First-principles data

Compound & Case & Method & Remark & Result \\
\hline
amorphous SiO2 surface carrying 4.1 × 10¹⁴ OH/cm² & band of the antisymmetric Si-Cl stretch of Cl bonded to Si (mixed with the motion of the slab's own bonds; the higher in wavenumber of 2 such; one mode per cell) at the reacting site after the step O-H* + SiCl4 → O-SiCl3* + HCl, computational cell 1.5 nm² in area & r²SCAN+rVV10 & not checked against measurements; one small patch, and a learned potential made the glass; the product may have lower forms; less sure, as it couples to atoms that were held & infrared intensity (per cell, field normal to the surface) 1.1 km/mol \\
amorphous InGaZnO4 of low density (5.53 g/cm³) & In atom (bonded to 5 O at 2.10 to 2.30 Å), defect-free, quenched sample 7 & HSE06 on r²SCAN geometries & such values missed their lab check, which had only other elements; a learned potential made the glass & quadrupole coupling C_Q of ¹¹⁵In 141 MHz \\